Calculated properties

C<sub>2</sub>H<sub>5</sub> on Ru(0001) with 1.3 DMBD nm⁻² preadsorbed, 1.59 nm² cell, dmbd: 2,3-dimethylbutadiene / rev-vdW-DF2 / shortest C–Ru bond length between adsorbate and surface: 2.18 angstrom / shortest H–Ru bond length between adsorbate and surface: 1.97 angstrom / d<sub>max</sub>(C-H) within the adsorbate: 1.16 angstrom / r(C–C) within the adsorbate: 1.54 angstrom